DFT results

1. amorphous SiO2 with 4.1 OH per 100 Å² of surface, reaction O-[C3H9Si]* + WF6 → O-WF5* + [C3H9Si]F at a full inhibitor layer of (dimethylamino)trimethylsilane (bound by SiMe3(NMe2) + H* → SiC3H9* + C2H7N; 2.8 per nm²), less one molecule per cell,, surface cell area 1.45 nm²: ωB97M-V//r2SCAN+rVV10 (remark: not checked against measurements; one patch of a glass that a learned potential made; the slab has a lower form) transition-state energy (relative to the separated reactants) 1.31 eV, activation barrier (from the adsorbed state) 1.70 eV, reaction energy (from the separated reactants to the adsorbed products) -0.71 eV, reaction energy (from the separated reactants to the separated products) -0.14 eV